formula, space group, case, experiment, functional, result
Be, P63/mmc, -, "shear modulus 143 GPa (hcp), Young's modulus 290 GPa (293 K), C11 292.3 GPa (hcp, single crystal, 298 K), C12 26.7 GPa (single crystal, 298 K, adiabatic), C13 14 GPa (hcp, single crystal), C33 349 GPa (hcp, 298 K)", DFT (PBEsol), Voigt–Reuss–Hill shear modulus 158.4 GPa; polycrystalline Young's modulus (Hill) 333.6 GPa; c11 317.8 GPa; c12 31.41 GPa; c13 10.43 GPa; c33 380.2 GPa
PdNiGe2, Pmn21, -, -, MACE-MPA-0 (machine-learned potential), Voigt–Reuss–Hill shear modulus 44.27 GPa; polycrystalline Young's modulus (Hill) 118.2 GPa
monoclinic PdIrGeSi, "Pm, monoclinic", -, -, SevenNet-0 (machine-learned potential), Voigt–Reuss–Hill shear modulus 30.01 GPa; polycrystalline Young's modulus (Hill) 84.01 GPa
SiGe, P63mc, started as P63mc, -, PET-MAD-S 1.6 (machine-learned potential), Voigt–Reuss–Hill shear modulus 49.69 GPa; polycrystalline Young's modulus (Hill) 122.9 GPa; c11 148.9 GPa; c12 50.61 GPa; c13 31.15 GPa; c33 177.2 GPa
orthorhombic TaW, "Imma, orthorhombic", -, -, EAM (force field), Voigt–Reuss–Hill shear modulus 105.2 GPa; polycrystalline Young's modulus (Hill) 275.3 GPa; Voigt-Reuss-Hill Poisson ratio ν_VRH 0.309; isotropic aggregate VP 4.601 km s⁻¹; aggregate shear-wave velocity VS 2.417 km s⁻¹; Debye temperature from elastic constants 314.1 K
tetragonal CdHgS2, "P-4m2, tetragonal", at the lattice parameters of CdHgSe2, -, Stillinger-Weber (force field), Voigt–Reuss–Hill shear modulus 29.13 GPa; polycrystalline Young's modulus (Hill) 72.05 GPa; c11 87.37 GPa; c12 18.87 GPa; c13 30.23 GPa; c33 76.82 GPa
ZrPtSi, F-43m, -, -, DFT (PBE), Voigt–Reuss–Hill shear modulus 63.00 GPa; polycrystalline Young's modulus (Hill) 166.4 GPa; c11 219.8 GPa; c12 122.2 GPa; c44 74.73 GPa
Ag2BeSiO4, Pc, -, -, MACE-MPA-0 (machine-learned potential), Voigt–Reuss–Hill shear modulus 38.76 GPa; polycrystalline Young's modulus (Hill) 104.5 GPa; Voigt-Reuss-Hill Poisson ratio ν_VRH 0.349; isotropic aggregate VP 5.434 km s⁻¹; aggregate shear-wave velocity VS 2.618 km s⁻¹; Debye temperature from elastic constants 386.7 K
BaAlBO3F2, P-62c, -, -, SevenNet-0 (machine-learned potential), Voigt–Reuss–Hill shear modulus 34.44 GPa; polycrystalline Young's modulus (Hill) 88.21 GPa; c11 139.2 GPa; c12 68.82 GPa; c13 33.35 GPa; c33 85.88 GPa
monoclinic Ga5N2P2As, "Cm, monoclinic", -, -, MACE-MPA-0 (machine-learned potential), Voigt–Reuss–Hill shear modulus 34.84 GPa; polycrystalline Young's modulus (Hill) 89.36 GPa
SiGe3, P-4m2, -, -, DFT (PBEsol), Voigt–Reuss–Hill shear modulus 53.03 GPa; polycrystalline Young's modulus (Hill) 128.6 GPa; c11 152.9 GPa; c12 22.70 GPa; c13 48.19 GPa
Hg5S3Se2, R3m, -, -, Stillinger-Weber (force field), Voigt–Reuss–Hill shear modulus 21.81 GPa; polycrystalline Young's modulus (Hill) 58.49 GPa; c11 92.32 GPa; c12 48.18 GPa; c13 43.42 GPa; c33 96.13 GPa
CoPt2Al2, Imm2, -, -, MACE-MPA-0 (machine-learned potential), Voigt–Reuss–Hill shear modulus 70.06 GPa; polycrystalline Young's modulus (Hill) 185.9 GPa
rhombohedral Y6ScInN8, "R-3m, rhombohedral", -, -, SevenNet-0+D3(BJ) (machine-learned potential), Voigt–Reuss–Hill shear modulus 82.94 GPa; polycrystalline Young's modulus (Hill) 212.0 GPa; c11 274.2 GPa; c12 109.1 GPa; c13 99.27 GPa; c33 271.2 GPa
tetragonal GaBP2, "P-4m2, tetragonal", -, -, r2SCAN meta-GGA, Voigt–Reuss–Hill shear modulus 91.21 GPa; polycrystalline Young's modulus (Hill) 218.1 GPa; c11 247.1 GPa; c12 32.51 GPa; c13 69.66 GPa
orthorhombic MgZnO2, "Pmn21, orthorhombic", -, -, DFT (PBEsol), Voigt–Reuss–Hill shear modulus 43.31 GPa; polycrystalline Young's modulus (Hill) 117.2 GPa
ZnAl2ZrN4, Pm, -, -, PET-OMat-S (machine-learned potential), Voigt–Reuss–Hill shear modulus 73.40 GPa; polycrystalline Young's modulus (Hill) 190.7 GPa; Voigt-Reuss-Hill Poisson ratio ν_VRH 0.299; isotropic aggregate VP 7.530 km s⁻¹; aggregate shear-wave velocity VS 4.033 km s⁻¹; Debye temperature from elastic constants 581.5 K
orthorhombic Mg3ZnSe4, "Cmmm, orthorhombic", -, -, SevenNet-0 (machine-learned potential), Voigt–Reuss–Hill shear modulus 28.23 GPa; polycrystalline Young's modulus (Hill) 74.37 GPa; Voigt-Reuss-Hill Poisson ratio ν_VRH 0.317; isotropic aggregate VP 4.803 km s⁻¹; aggregate shear-wave velocity VS 2.485 km s⁻¹; Debye temperature from elastic constants 302.0 K
rhombohedral MgZnSSe, "R3m, rhombohedral", -, -, DFT (PBEsol), Voigt–Reuss–Hill shear modulus 30.30 GPa; polycrystalline Young's modulus (Hill) 80.57 GPa; c11 130.3 GPa; c12 61.03 GPa; c13 45.55 GPa
Mg3ZnF8, Pmmm, -, -, DFT (PBEsol), Voigt–Reuss–Hill shear modulus 46.13 GPa; polycrystalline Young's modulus (Hill) 120.6 GPa
Fe2IrPd2Ni3, Pmm2, -, -, PET-OMat-S (machine-learned potential), Voigt–Reuss–Hill shear modulus 84.77 GPa; polycrystalline Young's modulus (Hill) 206.3 GPa
hexagonal InScSe3, "P63/mmc, hexagonal", -, -, PW91, Voigt–Reuss–Hill shear modulus 13.57 GPa; polycrystalline Young's modulus (Hill) 37.63 GPa; c11 75.57 GPa; c12 66.94 GPa; c13 26.12 GPa; c33 107.5 GPa
monoclinic yttrium orthoniobate, "P21/c, monoclinic", -, -, MACE-MPA-0 (machine-learned potential), Voigt–Reuss–Hill shear modulus 77.11 GPa; polycrystalline Young's modulus (Hill) 200.8 GPa; Voigt-Reuss-Hill Poisson ratio ν_VRH 0.302; isotropic aggregate VP 7.378 km s⁻¹; aggregate shear-wave velocity VS 3.930 km s⁻¹; Debye temperature from elastic constants 547.3 K
cubic NiCu3, "Pm-3m, cubic", -, -, DFT (PBE), Voigt–Reuss–Hill shear modulus 50.77 GPa; polycrystalline Young's modulus (Hill) 137.2 GPa; c11 187.7 GPa; c12 135.7 GPa; c44 79.31 GPa; Voigt-Reuss-Hill Poisson ratio ν_VRH 0.351